Computed values

Formula & Case & Method & Remark & Result \\
\hline
bare (0001)-oriented ruthenium surface & surface Ru atom (bonded to 9 Ru, and to Cl of the adsorbate; level with the adsorbate-free surface's top heavy atom; one of 7 alike) beside the adsorbed product of the step TiCl4 → TiCl3* + Cl*, coverage 0.99 per nm² & r²SCAN+rVV10 & the product may have lower forms & shortest bond length Ru-Ru 2.58 Å; longest bond length Ru-Ru 2.75 Å; bond length Ru-Cl (to the adsorbate) 2.63 Å \\
adsorbed SiF₂ on an unsupported MoS₂ monolayer & coverage 0.72 per nm², intact & r²SCAN+rVV10 & - & net Bader charge on the adsorbate -0.03 e; vacuum level shift on adsorption 0.26 eV \\